First-principles data

monoclinic Bi1 Br1 Mn1 S2(100) (C2/m) (6.2 Å thick) was studied in LDA (remark: not the ground state), where its electron work function equals 4.2 eV.
Within r2SCAN, orthorhombic B4 Nb3(100) (Immm) (4.7 Å thick) is found to have an electron work function of 4.3 eV. In the lab, B4 Nb3 (Immm) shows a work function of 3.89 eV (298 K).
Within r2SCAN, tetragonal Al1 Ga2 Ta1(100) (I4/mmm) (3.8 Å thick) is found to have an electron work function of 4.2 eV.
A 2D sheet of trigonal tin sesquiselenide (P-3m1) (1 ML) was studied in r²SCAN+D3(BJ), where its electron work function equals 5.1 eV.
Within HSE06, tetragonal Ag4 Al2 La1(100) (I4/mmm) (3.5 Å thick) (remark: doubtful) is found to have an electron work function of 4.2 eV.
rhombohedral Al4 Cu1 Ti2(11-20) (R3m) (7.0 Å thick) was studied in vdW-DF3-opt1, where its electron work function equals 4.0 eV.
monoclinic Ba2 Ca4 Sr3(100) (C2/m) (8.3 Å thick) was studied in HISS+SOC, where its electron work function equals 2.6 eV.
Mo_{V} in a sheet of Se5 V1 (1 in every 6 substituted) was studied in PBEsol (remark: doubtful), where its electron work function equals 4.4 eV.
Within HSE06, cubic Mo1 Nb2 V1(110) (Fm-3m) (6.7 Å thick) is found to have an electron work function of 4.8 eV.
hexagonal Ca1 Ni1 Si2(11-20) (P63/mmc) (5.8 Å thick) was studied in HISS, where its electron work function equals 3.9 eV.
Within optB88-vdW, orthorhombic Ir2 Ni1(010) (Immm) (12.9 Å thick) is found to have an electron work function of 5.4 eV.
tetragonal Ba2 Ga1 Sr1(110) (P4/mmm) (8.7 Å thick) was studied in HSE06, where its electron work function equals 2.7 eV.
Within r2SCAN, Pb_{In} (4-fold site) in a sheet of zinc thioindate (1 in every 8 substituted) (remark: doubtful) is found to have an electron work function of 5.9 eV.
A neutral W vacancy (next to 4 S and 2 Te) in a sheet of NbW2S5Te (27-atom cell) was studied in r²SCAN+SOC (remark: doubtful), where its electron work function equals 5.2 eV.
Within r2SCAN, tetragonal Ba1 Sc1 Zn2(110) (P4/mmm) (10.0 Å thick) is found to have an electron work function of 2.7 eV.
monoclinic La6 P1 Sb5(010) (C2/m) (20.3 Å thick) was studied in r2SCAN, where its electron work function equals 3.8 eV.
A (0001) film of Ir2In3 (about 11 Å thick, with Cd for the outermost In) was studied in v2-sregTM, where its electron work function equals 3.9 eV.
Within PBEsol, rhombohedral Rh4 Ru1(10-11) (R-3m) (4.6 Å thick) is found to have an electron work function of 5.1 eV.
hexagonal Ag1 Ca3 Ga3 Sn2(10-10) (P-62m) (6.3 Å thick) was studied in PBEsol, where its electron work function equals 3.5 eV.
Within LDA, a 2D sheet of monoclinic F2 O1 Re1 (C2/m) (2L) (remark: doubtful) is found to have an electron work function of 7.4 eV.
Within HSE06, a (110) surface slab of Co1 Ir2 (≈9-Å-thick layer, film plane {100} in the underlying cubic frame, outermost Co exchanged for Fe) (remark: doubtful) is found to have an electron work function of 5.1 eV.
tetragonal Cu1 Ir8(100) (I4/mmm) (8.1 Å thick) was studied in HSE06, where its electron work function equals 4.6 eV.
tetragonal Pt1 Te1(101) (P42/mmc) (13.6 Å thick) was studied in optB88-vdW, where its electron work function equals 4.9 eV.
Within HSE06, orthorhombic Co1 Nb1(010) (Pnma) (5.9 Å thick) is found to have an electron work function of 4.6 eV.